* amorphous InGaZnO4 cooled from the melt at 3 K/ps, O atom (bonded to 1 Ga and 2 Zn at 1.79 to 2.02 Å), no defects, quench #7: HSE06 on r²SCAN geometries (remark: such values missed their lab check; a learned potential made the glass) ¹⁷O quadrupole coupling constant (C_Q) 4.97 MHz